Calculated properties

| Formula | Space group | System | Theory | Remark | Result | observed |
|---|---|---|---|---|---|---|
| BaBi2 intermetallic | C2/m | - | BLYP | - | average volume per atom 44 Å^3/atom | - |
| Ta2VSnSe8 (tantalum vanadium tin selenide) | P3m1 | uniaxially strained by -1% along [11-20] | r2SCAN+rVV10 | - | total magnetic moment per atom 0.1 μ_B/atom | - |
| Y2IrPd3 intermetallic | R-3m | - | HSE | - | electronic density of states near the Fermi level (within about 0.2 eV) 0.595 states/eV per atom | - |
| Zn2Mg3S4Se | R3m | - | mBJ | - | harmonic average of the effective mass of holes over crystal directions 0.863 m0 | - |
| RhCu5 intermetallic | P4/mmm | - | PET-OMat-S (machine-learned potential) | - | structural energy difference relative to the C2/m form 19.15 meV/atom | - |
| Y6WO12 (yttrium tungsten oxide) | R-3 | - | GGA-PBEsol | - | enthalpy of formation -3.5 eV per atom | formation enthalpy = -3.6515 eV/atom |
| Pt5Ni3 intermetallic | Cmmm | spin-polarized, FM | BLYP | - | total magnetic moment per atom 0.4 μ_B/atom | - |
| C20H16Br2 | P-1 | pressure: 1.5 GPa | r2SCAN+D3(BJ) | - | effective mass of electrons 1.31 m0 | - |
| Cu2MgSnS3Se | Cc | - | SOGGA11 | doubtful: the average over energy may be far from the value at the Fermi level itself, and can even change the other way | electronic density of states near the Fermi level (within about 0.4 eV) 0.265 states/eV per atom | - |
| YRu3AlSn intermetallic | P-6m2 | - | PET-OMat-S (machine-learned potential) | - | enthalpy of formation -0.2 eV per atom | - |
| LaRhP | P63/mmc | - | GGA-PBEsol | - | density 7.561 g/cm^3; mean distance to the closest neighbouring atom 2.619 Å; cell parameter a 4.086 Å; cell length c 8.286 Å; Rh-site bond length averaged over the 3 nearest neighbours 2.359 Å | - |
| ordered Ge1.5Si1.5C2 | R3m | - | rev-vdW-DF2 | - | calculated Eg 0.0 eV | - |